{"formula": "cation-ordered wurtzite Zn3WN4", "xc": "PBE", "ΔEf [eV per atom]": -0.24}
{"formula": "La4Cr3Os3O18", "sg": "Cm", "xc": "r2SCAN", "ΔEf [eV per atom]": -2.43}
{"formula": "BiC6F3", "sg": "P1", "case": "no spin", "xc": "r2SCAN+rVV10", "ΔEf [eV per atom]": -1.02}
{"formula": "LaIr2AlSi", "sg": "I4mm", "xc": "PBE", "ΔEf [eV per atom]": -0.96}
{"formula": "SrHg2", "sg": "I4/mmm", "xc": "r2SCAN", "ΔEf [eV per atom]": -0.51}
{"formula": "Li6YSb3", "sg": "Immm", "xc": "r2SCAN", "ΔEf [eV per atom]": -0.83}
{"formula": "Pd3Pb2Te", "sg": "Cmcm", "xc": "r2SCAN", "ΔEf [eV per atom]": -0.35}
{"formula": "PbBeO3", "sg": "R-3c", "xc": "r2SCAN", "ΔEf [eV per atom]": -1.67}
{"formula": "Nb3Co5Ga", "sg": "P63/mcm", "xc": "r2SCAN", "ΔEf [eV per atom]": -0.16}
{"formula": "Na2Pb6Te7", "sg": "Fm-3m", "xc": "r2SCAN+rVV10", "ΔEf [eV per atom]": -0.47}
{"formula": "YSc6NI12", "sg": "R-3", "xc": "r2SCAN+rVV10", "ΔEf [eV per atom]": -1.40}
{"formula": "KCrIBr2", "sg": "P4/mbm", "xc": "r2SCAN+rVV10", "ΔEf [eV per atom]": -1.26}
{"formula": "ZnIn4P4S", "sg": "R3m", "xc": "r2SCAN+rVV10", "ΔEf [eV per atom]": -0.44}
{"formula": "Ti3Rh", "sg": "Pm-3n", "xc": "r2SCAN", "ΔEf [eV per atom]": -0.44}
{"formula": "BaP2N4", "sg": "I-4m2", "xc": "r2SCAN", "ΔEf [eV per atom]": -0.89}
{"formula": "La2Ir3Ge5", "sg": "Ibam", "xc": "r2SCAN", "ΔEf [eV per atom]": -0.83}